Computed values

Compound & Symmetry & System & Theory & Remark & VBM depth below vacuum [eV] & lab value \\
\hline
HgSrO₂ & - & (112̄0)-oriented slab, thickness of about 12 Å, with substitution of the outermost Hg by Zn & r2SCAN & - & 4.62 & - \\
RbZnP & P63/mmc & (11-20) surface, 4.1 Å film & LDA & - & 2.75 & - \\
ZnHgMg₂S₄ (100) surface & I4̄2m & 14.2 Å slab & WC & - & 5.36 & - \\
In₈Te₂Se₃S₃ & - & neutral Se-on-In antisite defect (site 7 of 8) in a sheet, 32-atom host supercell & vdW-DF2 & doubtful: the cell, or its vacuum, may be too small for this result & 5.13 & - \\
ordered Sn₀.₅Ge₀.₅Se₂ & P2₁/m & atomically thin sheet, number of layers: 1 & BEEF-vdW & - & 6.03 & - \\
CsAgSnCl6 & P312 & (11-20) surface, 13.6 Å film & HSE06 & - & 7.43 & - \\
AgCl (112̄0) surface & R3m & 6.3 Å slab & HISS & - & 7.94 & AgCl (Fm-3m): ionisation energy = 7.55 eV (UPS) \\
LaKS₂ (112̄0) surface & R3̄m & 8.5 Å slab & LDA & - & 4.62 & - \\
ordered HfS₀.₅Se₁.₅ & Pmn2₁ & atomically thin sheet, thickness of 3 layers & HSE06+D3 & doubtful & 6.07 & - \\
HgGeSe (010) surface & P2₁/m & 4.0 Å slab & PBEsol & - & 4.96 & - \\
NiYb₂BaO₅ (100) surface & Immm & 5.5 Å slab & optPBE-vdW & doubtful: the cells may be in different spin or electronic states, so their differences needn't come from the stated change; 4f levels left out & 3.46 & - \\
RaAs₂O₆ (101̄1) surface & P3̄1m & 3.5 Å slab & PBEsol & - & 6.64 & - \\
RbBi2Br7 & P-1 & (100) surface, 14.7 Å film & r2SCAN & - & 6.83 & - \\
HfTiS2Se2 & C2/m & sheet, 4 layers & SCAN+rVV10 & - & 5.82 & - \\
GaAl2As3 & P63mc & (10-10) surface, 10.4 Å film & r2SCAN & - & 5.42 & - \\
MoFeO₄Cl & P4/nmm & atomically thin sheet, number of layers: 1 & TASK & not the ground state & 8.85 & - \\
ZnHgCdTe₃ (112̄0) surface & P3m1 & 4.5 Å slab & r2SCAN & - & 5.52 & - \\
Zr₃Se₄Te₂ & - & neutral Se monovacancy (site 2 of 2) in a sheet, 27-atom host supercell & HSE06 & doubtful & 4.84 & - \\
CdNa₂STe (112̄0) surface & P3m1 & 9.1 Å slab & MS-PBEl & - & 4.67 & - \\
trigonal ZrLi₂F₆ (112̄0) surface & - & 10.0 Å slab & r2SCAN & - & 8.67 & - \\
SnCdTlKTe₄ (010) surface & I222 & 8.4 Å slab & r2SCAN & - & 5.77 & - \\
LaCoSb2 & P4/nmm & (100) surface, 4.3 Å film & WC & - & 4.13 & - \\
CsBr₃ (112̄0) surface & R3̄m & 9.6 Å slab & r2SCAN & - & 6.41 & - \\
ordered WSe₁.₅Te₀.₅ & P2/m & atomically thin sheet, number of layers: 1 & r2SCAN+D3(BJ) & doubtful & 5.39 & - \\